DFT results

## β-Ga1.75In0.25O3/β-In0.5Al1.5O3 heterostructure, coherently strained to (001)-oriented β-In0.5Al1.5O3
a dielectric-dependent hybrid+SOC results
conduction band discontinuity ΔE_c (positive if higher in β-In0.5Al1.5O3): 0.947 eV
computed band gap E_g of β-Ga1.75In0.25O3: 4.863 eV
computed band gap E_g of β-In0.5Al1.5O3: 6.105 eV

## V(110)/WSSe monolayer (Se side down)
r2SCAN+rVV10 results
unrelaxed W_sep: 1.485 J/m^2
interface distance d: 2.332 angstrom
work function Φ of the contact: 4.969 eV
vacuum level shift on adding the 2D layer: -0.040 eV

## I-42d MgSiAs2(100) covered by Cmc2_1 WP2(010)
r2SCAN+rVV10 results
shortest interfacial contact distance: 2.39 angstrom
dipole potential step across the interface: 0.24 eV

## Ta(110)/LaOCl(001) interface
r2SCAN+rVV10 with HSE06 band edges results
Schottky barrier to the conduction band: 1.39 eV

## P2_1 Te2O5(001)/P4_2/mnm MgF2(101)
r2SCAN+rVV10 with HSE06 band edges results
valence band discontinuity ΔE_v (positive if higher in Te2O5): 2.39 eV
conduction band discontinuity ΔE_c (positive if higher in Te2O5): -3.91 eV

## P-4m2 AlInP2(100) [zincblende (110)]/P-4m2 AlInAs2(100) [zincblende (110)]
r2SCAN+rVV10 with dielectric-dependent hybrid r2SCAN band edges results
remark: not checked against measurements
valence band discontinuity ΔE_v (positive if higher in AlInP2): -0.57 eV
conduction band discontinuity ΔE_c (positive if higher in AlInP2): 0.21 eV

## R-3c GaF3(01-12) covered by I4/mcm W5Si3(101)
r2SCAN+rVV10 results
shortest interfacial contact distance: 2.08 angstrom
dipole potential step across the interface: -2.90 eV

## P6_222 CrSi2(10-10) covered by Cmce Ba5Sb4(201)
r2SCAN+rVV10 results
shortest interfacial contact distance: 2.57 angstrom

## vertical ZrSe2/HfSe2 heterostructure of monolayers
HSE06 with r2SCAN's spin-orbit shift results
computed band gap E_g of HfSe2: 1.132 eV
computed band gap E_g of ZrSe2: 1.075 eV

## GaSb/In0.5Al0.5As0.625Sb0.375 on GaSb(001)
HSE06+SOC results
conduction band discontinuity ΔE_c (positive if higher in In0.5Al0.5As0.625Sb0.375): -0.137 eV
valence band discontinuity ΔE_v (positive if higher in GaSb): 0.502 eV
computed band gap E_g of GaSb: 0.589 eV
computed band gap E_g of In0.5Al0.5As0.625Sb0.375: 0.954 eV

## P2_13 RuSi(110) covered by P6_3/mmc C(0001)
r2SCAN+rVV10 results
shortest interfacial contact distance: 3.13 angstrom
dipole potential step across the interface: -0.99 eV

## F-43m ZnTe(110)/P-4m2 InGaSb2(100) [zincblende (110)], coincidence cell 2
HSE06 results
remark: not checked against measurements
valence band discontinuity ΔE_v (positive if higher in ZnTe): -0.89 eV
conduction band discontinuity ΔE_c (positive if higher in ZnTe): 1.04 eV

## CdTe0.9375Se0.0625/Mg0.4375Cd0.5625Te heterostructure, coherently strained to (001)-oriented CdTe
HSE06+SOC results
conduction band discontinuity ΔE_c (positive if higher in Mg0.4375Cd0.5625Te): 0.479 eV
valence band discontinuity ΔE_v (positive if higher in CdTe0.9375Se0.0625): 0.263 eV
computed band gap E_g of CdTe0.9375Se0.0625: 1.199 eV
computed band gap E_g of Mg0.4375Cd0.5625Te: 1.941 eV

## R-3m Bi4Se3(0001) on P63/mmc CrSb(0001)
r2SCAN+rVV10 results
work of separation (WoS): 1.62 J/m^2
shortest interfacial contact distance: 2.61 angstrom
Φ(Bi4Se3) − Φ(CrSb): 1.18 eV

## I-42m Cu2HgSiTe4(001) covered by I4/mmm Gd2BiO2(001)
r2SCAN+rVV10 results
remark: this method failed a lab check: work of separation
work of separation (WoS): 2.36 J/m^2

## Sn(100)/Sr-terminated SrSnO3(010) interface
r2SCAN+rVV10 with HSE06 band edges results
Schottky barrier to the conduction band: 0.25 eV